Formula; Space group; System; Functional; Result; experiment
HfZn; Pm-3m; -; WC; K0 128 GPa; -
Sr2Ta2Ir4Ga; C2/m; -; PBE; E_form -0.47 eV per atom; -
wurtzite AlN; P6_3mc; -; PBE; calculated band gap 4.06 eV; band gap 6.2 eV (adamantine, 300 K)
Mn3CoNi4; Cmmm; -1.6% (001) biaxial strain; PBE; "highest spin moment of any atom 3.387 Bohr magnetons; mean in-plane stress σ∥ (positive = tensile) -4.752 GPa"; -
HfZrO4; P21; -1.2% biaxial strain in the (001) plane; PBEsol; volume per atom 10.9 Å³ per atom; -
TlLi2CuO2; I4mm; -; PBEsol; E_form -1.21 eV per atom; -
C; Fd-3m; -; HSE06+D4; calculated minimum direct energy gap 6.960 eV; smallest direct gap 7.3 eV (diamond, 298 K)
ordered Mg0.625Cd0.375S; P222; +0.5% axial strain in the [100] direction; PET-OMAD-S (machine-learned potential); volume per atom 23.3 Å³ per atom; -